Calculated properties

PBEsol gives the band of the bend of IrH bonded to 9 Ir and Si (the higher in wavenumber of 2 such; one mode per cell) at the reacting site before the step SiH2Cl* → SiH2* + Cl* (earlier: SiH2Cl2 dissociates at its bond to Cl) on clean Ir(111) (1.0 nm² surface cell) (remark: not checked against measurements; one H had left the Si atom beforehand, which the equation doesn't show) a surface-normal component of the infrared intensity per cell of 1.0 km/mol.
r²SCAN+rVV10 predicts that the band of the scissor of BH2 bonded to B (one mode per cell) at the reacting site after the step Si-H* + B2H6 → Si-B2H5* + H2 on H-terminated Si(100)-(2×1) (one H per dimer atom) (1.2 nm² surface cell) (remark: not checked against measurements; the product may have lower forms) has a surface-normal component of the infrared intensity per cell of 5.2 km/mol.